Computed values

rhombohedral GaAlY<sub>2</sub>O<sub>6</sub> [R-3, rhombohedral] was studied in GW (G0W0 from PBE), where its theoretical band gap equals 6.58 eV. In the lab, InN (P63mc) shows an electron affinity of 5.8 eV (approximate). Within DFT-HSE06, a (11-20)-oriented wurtzite indium nitride surface [P6<sub>3</sub>mc, hexagonal] (film thickness 5.3 Å) is found to have an electron affinity of 4.58 eV. Within PET-OMat-S (machine-learned potential), Ca3GeN [Pm-3m] is found to have a longitudinal speed of sound in a polycrystal of 5.795 km/s, a transverse speed of sound in a polycrystal of 3.479 km/s and an elastic Debye temperature of 406.2 K. a (010)-oriented monoclinic ZnCd<sub>3</sub>Se<sub>2</sub>Te<sub>2</sub> surface [Cm, monoclinic] (film thickness 4.4 Å) was studied in rSCAN, where its ionization potential equals 5.89 eV.